Simulation summary

r²SCAN+rVV10 run on NH-terminated TiN(111) (1 ML of NH on the sites of the next N layer), surface Ti atom (bonded to 3 N, and to F of the adsorbate; 0.7 Å above the adsorbate-free surface's top heavy atom) beside adsorbed atomic F, adsorption density 1.08 nm⁻² (remark: an idealized termination; a bond of the surface opens) finished: titanium–nitrogen bond length = 1.91 angstrom, surface–adsorbate Ti–F bond length = 1.79 angstrom